Computed values

When the gas-phase reaction BMe3(PMe3) → BMe3 + PMe3 is calculated with a collision-limit estimate on ωB97M-V//PBE0-D3(BJ) (remark: not checked against measurements), the log10 of an upper bound on the high-pressure rate constant in s⁻¹ at 200 °C is 12.0. We ran a collision-limit estimate on ωB97M-V//PBE0-D3(BJ) on the gas-phase reaction SbMe2(SiH3) → SbMe2 + SiH3 (remark: not checked against measurements) and found that its log10 of an upper bound on the high-pressure rate constant in s⁻¹ at 200 °C is -8.8, its log10 of an upper bound on the high-pressure rate constant in s⁻¹ at 300 °C is -4.2 and its log10 of an upper bound on the high-pressure rate constant in s⁻¹ at 400 °C is -0.9. We ran a collision-limit estimate on PBE0-D3(BJ) on the gas-phase reaction MoF3Cl2 → MoF2Cl2 + F (remark: not checked against measurements) and found that its log10 of an upper bound on the high-pressure rate constant in s⁻¹ at 200 °C is -21.1, its log10 of an upper bound on the high-pressure rate constant in s⁻¹ at 300 °C is -14.4 and its log10 of an upper bound on the high-pressure rate constant in s⁻¹ at 400 °C is -9.8. We ran a collision-limit estimate on ωB97M(2)//PBE0-D3(BJ) on the gas-phase reaction Li(OtBu) → Li + OtBu (remark: not checked against measurements) and found that its log10 of an upper bound on the high-pressure rate constant in s⁻¹ at 200 °C is -25.1, its log10 of an upper bound on the high-pressure rate constant in s⁻¹ at 300 °C is -17.8 and its log10 of an upper bound on the high-pressure rate constant in s⁻¹ at 400 °C is -12.7.